Q: What does r2SCAN+rVV10 give for rhombohedral SnGeO3 [R-3, no. 148]?
A: The hole mass in the heaviest direction is 0.65 mₑ, the holes' distance to the next band at their edge is 2.45 eV, the electrons' least distance to the next band, among the states near their edge is 1.14 eV and the holes' least distance to the next band, among the states near their edge is 2.28 eV.

Q: What does DFT-r2SCAN give for rhombohedral ZrSnO3 [R-3c, no. 167]?
A: The energy of formation is -2.5 eV per atom.

Q: What does DFT-r2SCAN give for cubic NaLuSn [F-43m, no. 216]?
A: The volume is 31 Å³ per atom.

Q: What does DFT-r2SCAN give for tetragonal BaZnF4 (barium zinc fluoride) [I41/a, no. 88]?
A: The energy of formation is -3.4 eV per atom.